With r²SCAN, we obtain for Zr4NbNi4P4 (I4/m) a modulus of rigidity of 101 GPa, a Young's modulus (Y) of 258 GPa, a Poisson's ratio (μ) of 0.27, a calculated density of 7.20 g/cm3, a hydrostatic bulk modulus of 187 GPa and a universal anisotropy index A^U of 0.11.

Calculations on orthorhombic La2RuAg (Amm2) with r²SCAN yield an Ag 4d orbital occupancy per atom of 9.7 and an Ag 4d-band center vs. E_F (occupied states) of -5.27 eV.

Calculations on U2PS (R-3m) with r²SCAN yield a calculated band gap with SOC of 0.00 eV.

Calculations on monoclinic Tl2CrU2S6 (C2/m) with r2SCAN+rVV10 yield a magnitude of the Cr spin magnetic moment with spin-orbit coupling of 3.02 μ_B, a magnitude of the U spin magnetic moment with spin-orbit coupling of 1.99 μ_B and a net spin moment μ_S from a spin-orbit calculation of 7.74 μB per formula unit.

Calculations on monoclinic CsK3As2O5 (Cm) with r²SCAN yield a V_zz at the Cs nucleus of 15.3 ×10²¹ V/m², a cesium electric field gradient (EFG) asymmetry parameter of 0.22, a size of the Cs NMR quadrupolar coupling C_Q of 1.27 MHz and a highest Cs NQR frequency of 0.271 MHz.

Calculations on triclinic C12H10N2O3 (P-1) with r2SCAN+rVV10 yield a C 2p orbital occupancy per atom of 2.7, an occupied C 2p band centre relative to the VBM of -4.75 eV, a H 1s orbital occupancy per atom of 0.7, an occupied H 1s band centre relative to the VBM of -5.54 eV, an O 2p orbital occupancy per atom of 4.3 and an occupied O 2p band centre relative to the VBM of -4.07 eV.

With r2SCAN+U, we obtain for rhombohedral Cr2(PO4)3 (R-3) a V_zz at the P nucleus of 1.05 ×10²¹ V/m² and a phosphorus electric field gradient (EFG) asymmetry parameter of 0.08.

With r²SCAN, we obtain for cubic MgZrIrCu (F-43m) a real part of the dielectric function at 633 nm of 1.8 and an imaginary dielectric function ε_2(633 nm) of 13.